## interstitial H close to the interface of HfO<sub>2</sub> on the In-terminated (001) surface of InAs, 1.8 Å into the InAs from interface 1, the upper cation-terminated (001) face of InAs against HfO2, bonded to 1 O at charge +1, bonded to 1 In at charge -1
DFT (r2SCAN) results
remark: one site in one model; one charge is only metastable; its depth differs with its charge; the same calculation in HSE06 missed its lab check
E<sub>t</sub> − E<sub>v</sub> (+1/0), InAs: 2.12 eV
E<sub>t</sub> − E<sub>v</sub> (+1/-1), InAs: 1.04 eV

## an As vacancy near the interface of Al2O3 on In-terminated InAs(001), 5.1 Å into the InAs from interface 1, the upper cation-terminated (001) face of InAs against Al2O3, at a site bonded to 4 In
TASK results
remark: one site in one model; one charge is only metastable; the defect moves or rebonds away from this site; the same calculation in HSE06 missed its lab check
E<sub>t</sub> − E<sub>v</sub> (-1/-3), InAs: 1.01 eV
E<sub>t</sub> − E<sub>v</sub> (-2/-3), InAs: 0.86 eV